1. Ba4VO6 (#167): PBE+U net magnetization 0.09 μB/atom
2. MnCoSn2 (#10): LDA net magnetization 0.64 μB/atom
3. FeCo2Ni (#187): LAK net magnetization 1.77 μB/atom
4. Ba2FeNiO6 (#123): SCAN net magnetization 0.52 μB/atom
5. V2Pt3SSe9 (#156): rVV10 net magnetization 0.17 μB/atom
6. CoC (#62), on the lattice of CoB: r2SCAN net magnetization 0.07 μB/atom
7. Pd2MnPt3Ni2 (#65), on the lattice of Fe2MnPt3Ni2: LDA net magnetization 0.56 μB/atom
8. TaCrN2 (#156), on the lattice of TaNbN2: PBE net magnetization 0.42 μB/atom
9. Na3Gd3IrAs4 (#186): PBE+U net magnetization 1.99 μB/atom
10. MnSnNSb (P3m1): PBE net magnetization 0.74 μB/atom
11. Mn3Co2Ni (P4/mmm): r2SCAN net magnetization 2.18 μB/atom
12. Sr3Ni6P2As4 (#71): PBE net magnetization 0.00 μB/atom
13. FeVO4 (Cmmm): LDA net magnetization 0.24 μB/atom
14. La2FeAlO6 (#123), at 3 GPa: PBE (remark: doubtful) net magnetization 0.25 μB/atom
15. Co2SO5 (#5): r2SCAN net magnetization 0.00 μB/atom
16. BaCuCoAs2 (#119), -1% biaxial strain in the (001) plane: PBE net magnetization 0.17 μB/atom
17. Ta4FeGe3 (#140): PBE net magnetization 0.30 μB/atom
18. Zr3CrN4 (Pm-3m): SCAN net magnetization 0.41 μB/atom
19. Y3TiO6 (#189), +2.25% biaxial strain in the (0001) plane, other dimensions held: LDA net magnetization 0.07 μB/atom
20. Na5CoO4 (Pmn21): PBE+U net magnetization 0.00 μB/atom
21. InFePBr (P4mm), on the lattice of InScPBr: LDA net magnetization 0.85 μB/atom
22. FeCo3S8 (#148), -2% biaxial strain in the (0001) plane: LDA net magnetization 0.20 μB/atom
23. ordered Ba0.5Sr0.5RuO3 (#44): PBE net magnetization 0.39 μB/atom
24. Sr2ZrRuO6 (#87), -2.4% biaxial strain in the (100) plane, other dimensions held: PBE net magnetization 0.20 μB/atom
25. TiV2NbO8 (#71): LDA net magnetization 0.24 μB/atom
26. HfTi2VO8 (#47), +3.6% shear strain between [010] and [001]: r2SCAN net magnetization 0.08 μB/atom
27. CoCdO3 (#15): LAK net magnetization 0.60 μB/atom
28. ordered Mn2Ga0.5Al0.5B2 (#12), +1% biaxial strain in the (010) plane: LDA net magnetization 0.12 μB/atom
29. Fe3CoPdNi (#38): r2SCAN net magnetization 1.87 μB/atom
30. NdVO3 (#221): TPSS net magnetization 0.93 μB/atom
31. Cr3Te4 (C2/m): LAK net magnetization 1.43 μB/atom; vs measured: saturation moment per atom = 0.986 μB (monoclinic)
32. CdMnTe2 (#164): LDA (VWN) net magnetization 1.06 μB/atom